CaGeSi (P-6m2)
functional: r2SCAN meta-GGA
formation energy per atom: -0.34 eV/atom

Ni₂O₃ (C2/m, No. 12)
functional: r²SCAN+U
maximum atomic magnetic moment μ_max: 1.65 Bohr magnetons
μ_0M_s: 0.00 T
E(lowest non-FM order) − E(FM): -13 meV per magnetic atom

CrFeAl₄ (Cmmm, No. 65)
functional: revTPSS
volume: 13.2 Å³ per atom

antifluorite Rh₂P, (100) facet
functional: r2SCAN meta-GGA
E_vac − EF: 4.94 eV

ZnAl6Si2 (C2/m), spin-orbit: if heavy
functional: r2SCAN meta-GGA
r2SCAN logarithmically averaged phonon energy ħω_log, with the spin-orbit coupling correction if any: 19.6 meV
r2SCAN London penetration depth λL in the clean limit, including any SOC correction: 26 nm
coherence length ξ of the defect-free superconductor from r2SCAN, with any correction for spin-orbit interaction: 164 nm
spread of the SC gap Δ(k) over the FS (r2SCAN, incl. any SOC correction): 31 %
product λ⟨ω²⟩ of EPC constant and mean square phonon frequency in r2SCAN, with any SOC correction: 424 meV²

K₂BiNbO₆ (Fm3̄m, No. 225)
functional: G0W0 from r²SCAN (with r²SCAN's spin-orbit coupling added)
smallest direct bandgap in single-shot GW (G₀W₀) with spin–orbit effects: 2.42 eV
calculated difference between the direct and fundamental band gaps (G0W0+SOC): 0.04 eV

HgNpO₄ (Cmmm, No. 65), temperature: 300
functional: Boltzmann equation in PET-OMat, on a structure that the potential relaxed and DFT didn't
average κL at 300 K (MLIP, BTE): 4.36 W/(m K)
κph at 300 K along the most thermally conductive direction, from the BTE using a machine learning potential (MLP): 7.01 W/(m K)
lowest directional lattice thermal conductivity at 300 K from the Boltzmann transport equation with a machine-learning interatomic potential: 1.00 W/(m K)
anisotropy factor κ_lat(max)/κ_lat(min) at T = 300 K from the BTE with MLIP force constants: 7.00
Tr(κL)/3 of the isotope-pure crystal at 300 K from the phonon Boltzmann equation with an ML interatomic potential: 4.37 W/(m K)
MLIP-BTE average phonon linewidth normalized by frequency at 300 K: 3.00 %

Hg₂WO₄ (P2₁/c, No. 14)
functional: HSE06 hybrid DFT
calculated minimum direct band gap: 3.74 eV
bandgap calculated with spin–orbit coupling (SOC): 3.58 eV
mass density: 7.77 g/cm³
decomposition energy ΔEd (compound minus competing phases): 8 meV atom⁻¹

Re₈CuBe₅ (P4/mmm, No. 123)
functional: r2SCAN meta-GGA
total magnetic moment per atom: 0.00 μ_B/atom

Mg₄Ni₆Ge₂O₁₂(AsO₄) (Cm, No. 8), (111) facet
functional: r2SCAN meta-GGA
γ_surf: 1.06 J m-2

NaN₃H (P1, No. 1)
functional: HSEsol
formation energy per atom: -0.15 eV/atom

MgHgZn₂S₄ (I4̄2m, No. 121), (103) facet
functional: r2SCAN meta-GGA
γ_surf: 0.61 J m-2

Si₂O (P6₃/mmc, No. 194)
functional: r²SCAN+D4
K0: 95 GPa

RbNi₂P₂ (I4/mmm, No. 139)
functional: r2SCAN meta-GGA
charge-current spin polarization Pj (majority spin positive): 0.00 %
lowest Drude plasma frequency in any crystal direction: 0.92 eV
largest principal value of the plasma frequency tensor: 5.79 eV
ρλ product: 13.7 10⁻¹⁶ Ω m²
resistivity–mean free path product along the most favorable axis: 9.2 10⁻¹⁶ Ω m²
product of bulk resistivity and mean free path along the least favourable axis: 371.2 10⁻¹⁶ Ω m²

PbTi2GeW2O12 (Pc)
functional: HSE06 hybrid DFT
calculated minimum direct band gap: 2.65 eV

Mn₇Ni₄Al₅ (P4mm, No. 99), (100) facet
functional: r2SCAN meta-GGA
γ_surf: 2.13 J m-2

Cu₃AgP₈ (P2₁, No. 4)
functional: DFT (PBEsol)
calculated E_gap: 0.70 eV

P4S6 (P21/c), (011) surface
functional: r²SCAN+rVV10
γ_surf: 0.16 J m-2

ordered Ga₀.₂Al₀.₈P (Cmc2₁, No. 36), temperature: 300, grain: 20
functional: Boltzmann equation in the hybrid HSE06
mean phonon thermal conductivity at 300 K from Boltzmann transport with the HSE06 hybrid functional: 39.97 W/(m K)
phonon thermal conductivity κph in the direction where it is lowest, from the Boltzmann equation with HSE06 at 300 K: 33.61 W/(m K)
κL,max/κL,min at 300 K (HSE06, BTE): 1.35
HSE06 mean relative line width of the phonon modes at 300 K from the Peierls-Boltzmann equation: 0.38 %
HSE06 BTE fraction of phonon thermal conductivity arising from intermode tunneling at 300 K: 0.75 %
isotropically averaged κph for 20 nm grains at 300 K at the HSE06 level: 5.7 W/(m K)

Sr₃NdO₄ (Pm3̄m, No. 221)
functional: r2SCAN meta-GGA
G-modulus: 66 GPa
Young modulus: 165 GPa

CaMg₅Ta₂O₂N₆ (Pc, No. 7), non-spin-polarized
functional: r2SCAN meta-GGA
mass density: 6.26 g/cm³
E_coh per atom: 5.45 eV/atom

MnAlSi (I4mm), temperature: 300, grain: 20, mass of: Al, mass: 10.8
functional: Boltzmann equation in r²SCAN, with Al's mass set to 10.8
mean LTC at 300 K and 20 nm grain size from BTE calculations with the r2SCAN meta-GGA after changing one element's atomic mass: 13.08 W/(m K)

Li₆LaAs₃ (R3̄m, No. 166), temperature: 900, bands: hse06, carriers: electrons, doping: 19
functional: r²SCAN's bands fitted to HSE06's (with spin-orbit coupling)
HSE06+SOC band gap of the bands used: 0.83 eV

Ba2ZrON2 (P4/nmm), gap: HSE06, wavelength: 193, period: 100, width: 30, height: 150
functional: Meep, on r²SCAN with the gap of HSE06
extinction ratio of the wire-grid polariser at a wavelength of 193 nm: 36.6 dB
wire-grid polarizer transmittance at 193 nm: 26 %